Simulation summary

formula & space group & case & theory & remark & minimum P-Ni distance [Å] & minimum P-Al distance [Å] & d(P–V_Ni) with the vacancy at the nearest ideal Ni site [Å] \\
\hline
Ni-Al compound Ni$_{3}$Al & Pm$\bar{3}$m & phosphorus interstitial migration, phosphorus kicking out lattice Ni, top saddle of the three-dimensional diffusion network, P next to 5 Ni and 2 Al, host Ni pushed off their sites & r2SCAN & run without spin, though r2SCAN would give the crystal moments & 2.00 & 2.44 & 0.47 \\